Simulation summary

Calculations on Ga2LaPd2Sc in P-3m1 with r2SCAN meta-GGA yield an electronic DOS in a window of about ±0.2 eV centered on the Fermi energy of 0.689 states/eV per atom. With HSE06 hybrid DFT, we obtain for CsCl-type LaAg in Pm-3m an electronic DOS in a window of about ±0.4 eV centered on the Fermi energy of 0.789 states/eV per atom.